DFT results

- hexagonal La2O3 (space group P-3m1), Si on O's site, on the 2d site with 4 La + 3 O neighbours at a mean 2.60 Å, with the pure elements as reservoirs: rev-vdW-DF2 with HSE06 band edges (remark: an unsure finite-size correction; not checked against measurements) midgap formation energy 5.41 eV, most stable charge state with the Fermi level at midgap 6 e
- orthorhombic antimony selenide, As incorporated on the Sb sublattice, on the 4c site with 5 Se neighbours at a mean 2.84 Å, with the pure elements as reservoirs: rev-vdW-DF2 with HSE06 band edges (remark: not checked against measurements) midgap formation energy 0.39 eV, most stable charge state with the Fermi level at midgap 0.00 e
- ordered Mg0.5Zn0.5O (space group Pmc21), Hf incorporated on the Zn sublattice, an ordered alloy, with the pure elements as reservoirs: rev-vdW-DF2 with HSE06 band edges (remark: not checked against measurements) midgap formation energy -4.85 eV, most stable charge state with the Fermi level at midgap 2 e
- HfSiO4 (space group I41/amd), Al on Si's site, with the pure elements as reservoirs: r2SCAN with HSE06 band edges (remark: not checked against measurements) midgap formation energy 0.30 eV, most stable charge state with the Fermi level at midgap -1 e
- indium gallium zinc oxide (ZnInGaO4) (space group R3m), Mn interstitial, with the pure elements as reservoirs: r2SCAN with HSE06 band edges (remark: a lower state may be missing; an unsure finite-size correction; the guest may have taken a host atom's site; not checked against measurements) midgap formation energy -1.26 eV, most stable charge state with the Fermi level at midgap 3 e
- wurtzite CdS (space group P63mc), Ni on Cd's site, with the pure elements as reservoirs: rev-vdW-DF2 with HSE06 band edges (remark: not checked against measurements) midgap formation energy 1.50 eV, most stable charge state with the Fermi level at midgap 0.00 e
- β-silicon nitride, Cr incorporated on the Si sublattice, with the pure elements as reservoirs: rev-vdW-DF2 with HSE06 band edges (remark: not checked against measurements) midgap formation energy 2.99 eV, most stable charge state with the Fermi level at midgap 0.00 e
- C-type scandium oxide, W incorporated on the Sc sublattice, on the 8a site with 6 O neighbours at a mean 2.12 Å, with the pure elements as reservoirs: rev-vdW-DF2 with HSE06 band edges (remark: not checked against measurements) midgap formation energy 4.97 eV, most stable charge state with the Fermi level at midgap 2 e
- ordered Ge0.25Si0.75 (space group P-4m2), B incorporated on the Si sublattice, an ordered alloy, on the 1c site with 4 Si neighbours at a mean 2.36 Å, with the pure elements as reservoirs: r2SCAN with HSE06 band edges (remark: not checked against measurements) midgap formation energy 0.68 eV, most stable charge state with the Fermi level at midgap -1 e
- cristobalite-like germanium diselenide (space group I-42d), Y incorporated on the Ge sublattice, with the pure elements as reservoirs: r2SCAN+rVV10 with HSE06 band edges (remark: not converged with the cell's size; not checked against measurements) midgap formation energy -2.87 eV, most stable charge state with the Fermi level at midgap -1 e
- bixbyite yttrium oxide, H incorporated on the O sublattice, with the pure elements as reservoirs: hybrid DFT (HSE06) (remark: not checked against measurements) midgap formation energy 3.86 eV, most stable charge state with the Fermi level at midgap 1 e, ΔEf(q = +1) with the Fermi energy at the VBM 1.04 eV, ΔEf(q = -1) with the Fermi energy at the VBM 10.88 eV
- ordered Ga0.125Al0.875N (space group Cm), Hf incorporated on the Ga sublattice, an ordered alloy, with the pure elements as reservoirs: hybrid DFT (HSE06) (remark: a hybrid suits this metal reservoir poorly; not checked against measurements) midgap formation energy -1.30 eV, most stable charge state with the Fermi level at midgap 1 e, ΔEf(q = +1) with the Fermi energy at the VBM -3.92 eV, ΔEf(q = 0) with the Fermi energy at the VBM 0.91 eV
- yttrium aluminum nitride YAl3N4 (space group Cm), C incorporated on the Al sublattice, an ordered alloy, on the 2a site with 4 N neighbours at a mean 1.96 Å, with the pure elements as reservoirs: hybrid DFT (HSE06) (remark: not checked against measurements) midgap formation energy 4.74 eV, most stable charge state with the Fermi level at midgap 1 e, ΔEf(q = +1) with the Fermi energy at the VBM 2.87 eV, ΔEf(q = -1) with the Fermi energy at the VBM 8.08 eV
- rutile titanium dioxide (space group P42/mnm), Sr incorporated on the Ti sublattice, with the pure elements as reservoirs: r2SCAN with HSE06 band edges (remark: not converged with the cell's size; not checked against measurements) midgap formation energy 4.95 eV, most stable charge state with the Fermi level at midgap -2 e
- ordered PbZr0.5Ti0.5O3 (space group R3m), Sb incorporated on the Zr sublattice, with the pure elements as reservoirs: r2SCAN with HSE06 band edges (remark: not checked against measurements) midgap formation energy 6.35 eV, most stable charge state with the Fermi level at midgap 1 e
- 4H-silicon carbide (space group P63mc), Ag incorporated on the C sublattice, on the 2b site with 4 Si neighbours at a mean 1.88 Å, with the pure elements as reservoirs: hybrid DFT (HSE06) (remark: not checked against measurements) midgap formation energy 8.13 eV, most stable charge state with the Fermi level at midgap 2 e, ΔEf(q = +3) with the Fermi energy at the VBM 3.90 eV, ΔEf(q = +2) with the Fermi energy at the VBM 4.99 eV, ΔEf(q = -1) with the Fermi energy at the VBM 11.66 eV
- trigonal tellurium, As interstitial, with the pure elements as reservoirs: r2SCAN+rVV10 with HSE06 band edges (remark: an unsure finite-size correction; a lower state may be missing; not checked against measurements) midgap formation energy 1.89 eV, most stable charge state with the Fermi level at midgap 1 e
- zinc-blende InP (space group F-43m), Er on In's site, with the pure elements as reservoirs: r2SCAN+rVV10 with HSE06 band edges (remark: the guest's 4f shell is frozen; not checked against measurements) midgap formation energy -1.33 eV, most stable charge state with the Fermi level at midgap 0.00 e
- 2H-molybdenum disulfide, Co interstitial, with the pure elements as reservoirs: rev-vdW-DF2 with HSE06 band edges (remark: a lower state may be missing; not checked against measurements) midgap formation energy 1.06 eV, most stable charge state with the Fermi level at midgap -1 e
- cubic calcium fluoride, P incorporated on the F sublattice, with the pure elements as reservoirs: rev-vdW-DF2 with HSE06 band edges (remark: not checked against measurements) midgap formation energy 9.91 eV, most stable charge state with the Fermi level at midgap 1 e
- ZrO2 (space group Pca21), In on Zr's site, with the pure elements as reservoirs: rev-vdW-DF2 with HSE06 band edges (remark: not checked against measurements) midgap formation energy 6.00 eV, most stable charge state with the Fermi level at midgap -1 e
- bixbyite In2O3 (space group Ia-3), Cd on In's site, on the 24d site with 6 O neighbours at a mean 2.19 Å, with the pure elements as reservoirs: hybrid DFT (HSE06) (remark: a lower state may be missing; not checked against measurements) midgap formation energy 3.04 eV, most stable charge state with the Fermi level at midgap -1 e, ΔEf(q = -1) with the Fermi energy at the VBM 4.34 eV
- As2Se3 (space group C2/m), H on Se's site, on the 4i site with 3 As neighbours at a mean 2.64 Å, with the pure elements as reservoirs: rev-vdW-DF2 with HSE06 band edges (remark: not checked against measurements) midgap formation energy 0.93 eV, most stable charge state with the Fermi level at midgap 1 e
- alpha-Ga2O3 (space group R-3c), interstitial Si, with the pure elements as reservoirs: rev-vdW-DF2 with HSE06 band edges (remark: a lower state may be missing; an unsure finite-size correction; not checked against measurements) midgap formation energy -2.13 eV, most stable charge state with the Fermi level at midgap 4 e